Computed values

One impact of a neutral 15 eV He atom on bare W(100) surface (incident along the normal, on a line that passes 0.46 Å from W at the top and 1.80 Å from W 1.5 Å below the top, slab at 0 K, depths below the host's highest atom, negative above it) was studied in r2SCAN molecular dynamics (remark: one trajectory, not a mean), where its depth coordinate of the projectile at time 0.5 fs equals -3.47 Å, its depth coordinate of the projectile at time 2.9 fs equals -2.82 Å, its depth coordinate of the projectile at time 5.3 fs equals -2.17 Å, its depth coordinate of the projectile at time 7.8 fs equals -1.52 Å, its depth coordinate of the projectile at time 10.5 fs equals -1.00 Å and its depth coordinate of the projectile at time 11.9 fs equals -1.02 Å.